Calculated properties

Task: estimate the HSE06+SOC result for conduction electrons in Lu2Ti2O7 [C2/m] (remark: The electrons are so heavy that they may hop rather than move in bands, which the calculation assumes).
Answer: maximum S²σ/τ at 300 K 14 ×10¹⁰ W/(m K² s), maximum S²σ/τ at 600 K 14 ×10¹⁰ W/(m K² s) and maximum S²σ/τ at 900 K 12 ×10¹⁰ W/(m K² s)